Calculated properties

- a single Ru adatom on Ru(0001) with Au in a quarter of its top layer: PBEsol (remark: not checked against measurements; the added element's arrangement is assumed) lowest hopping diffusion barrier 1.675 eV
- isolated Cu adatom on Cu(111) biaxially compressed by 3%: r2SCAN+rVV10 in VASP (remark: not checked against measurements) lowest hopping diffusion barrier 0.042 eV
- single Cu adatom on the Co_0.75Pt_0.25 top layer of Co(0001): r2SCAN+rVV10 (remark: not checked against measurements; the added element's arrangement is assumed) lowest hopping diffusion barrier 0.203 eV
- individual iridium atom adsorbed on Mo(110) bearing a (2×1) adlayer of oxygen in threefold-coordinated hollows at half-monolayer coverage: rev-vdW-DF2 (remark: the same calculation in r2SCAN+rVV10 missed its lab check on barriers; the adatom is metastable, as it's lower once it enters or rearranges the surface) lowest hopping diffusion barrier 1.004 eV, activation energy for surface diffusion by hopping, second-lowest-barrier direction 1.591 eV
- single Ru adatom on one pseudomorphic layer of Pd grown on W(110): r2SCAN+rVV10 (remark: not checked against measurements; the added element's arrangement is assumed) lowest hopping diffusion barrier 0.401 eV